{"formula": "amorphous SiO2 with 4.1 OH per nm²", "case": "band of the scissor of SiH2 bonded to I and O (one mode per cell) at the reacting site after the step O-H* + SiH2I2 → O-SiH2I* + HI, 1.5 nm² cell", "xc": "rev-vdW-DF2", "remark": "such values missed their lab check in r2SCAN+rVV10; one small patch, and a learned potential made the glass; the product may have lower forms", "harmonic wavenumber [cm-1]": 923}